PdTeSe (space group P213) / DFT (PBE) (remark: doubtful: it includes the strain energy of another functional's geometry) / ΔE_mix vs. Pa-3 PdSe₂ and Pa-3 PdTe₂: 4.520 meV atom⁻¹